At the DFT (PBEsol) level, ScZrGa2Ge2 (Amm2) shows a lowest optical phonon at the zone centre (negative if imaginary) of 106.7 cm⁻¹.
At the PET-OMat-S (machine-learned potential) level, Ga2Al4P3Sb3 (Pm) shows a shear modulus (Hill average) of 33.44 GPa, a Young's modulus (Hill average) of 84.20 GPa, a highest zone-centre vibration of the computed cell of 398.3 cm⁻¹, a Poisson's ratio (Hill average) of 0.259, a Vickers hardness (empirical estimate) of 5.050 GPa and a longitudinal speed of sound in a polycrystal of 5.153 km/s.
At the MACE-MPA-0 (machine-learned potential) level, trigonal SnTiSe (P3m1) shows an energy of formation of -0.5 eV per atom.
According to DFT (PBEsol), orthorhombic TiGeO4 (010) (Cmmm) (d_slab = 12.9 Å) has an ionization potential of 7.8 eV.
At the DFT (PBEsol) level, hexagonal GaAlNi8La2 (P-6m2) shows a density of 8.088 g/cm³, a mean distance to the nearest neighbour of 2.498 Å, a lattice constant a of 5.113 Å, a lattice constant c of 7.654 Å, a mean distance from Al to its 6 nearest neighbours of 2.432 Å and a mean distance from Ga to its 6 nearest neighbours of 2.433 Å.
At the MACE-MPA-0 (machine-learned potential) level, a neutral vacant boron site in zinc-blende BP (F-43m) (in the boron-rich limit, using a cell of 32 atoms) shows a defect formation energy of 2.3 eV.
As measured, CuH (P63mc) has a formation enthalpy of 21 kJ/mol (298 K, standard heat of formation). According to PET-OMAD-S (machine-learned potential), CuH (P63mc) has an energy of formation of 0.1 eV per atom.
According to DFT (PBEsol), C54 TiGe2 (010) (d_slab = 10.7 Å) has a surface energy of 1.6 J/m².
Measurements on the (110) surface of InSb (F-43m) find an ionisation energy of 4.77 eV (single crystal, (110) face, photoelectric threshold). According to HSE03, the (110) surface of zinc-blende InSb (F-43m) (6.9 Å film) has an ionization potential of 4.9 eV.
According to DFT (PBEsol), orthorhombic SnTiSrBaO6 (Pmmm) has a mean electron mass of 0.40 electron masses.
At the HSE06@PBE level, monoclinic AlAuS3 (010) (Cc) (d_slab = 22.5 Å) (remark: doubtful: the step to a band edge, which was taken from another method's bands, may not hold here) shows an ionization potential of 6.6 eV.
At the HSE06 hybrid DFT level, rhombohedral AlScBi2O6 (R3) shows a theoretical band gap of 4.1 eV.
According to r²SCAN+D3(BJ), chlorine incorporated on the tellurium sublattice (site 2 of 3) in trigonal ordered SbTe0.5Se0.5 (P3m1) (substitution level 1/9) (remark: doubtful: it includes the strain energy of another functional's geometry) has a substitution energy of -0.2 eV.
According to r²SCAN+D3(BJ)-ATM, trigonal Al3Pt2 (P-3m1) has a density of states within about 0.2 eV of the Fermi level of 0.163 states/eV per atom.
At the SCAN level, a neutral platinum antisite on the silicon site in hexagonal PtMg2Si (P6_3/mmc) (32-atom simulation cell, with respect to the elemental phases) (remark: doubtful: it includes the strain energy of another functional's geometry) shows a defect formation energy of -0.3 eV.
According to r2SCAN meta-GGA, monoclinic TiHfSi3Ge (Cm) has a lattice constant a of 7.239 Å, a lattice constant b of 7.250 Å and a lattice constant c of 7.369 Å.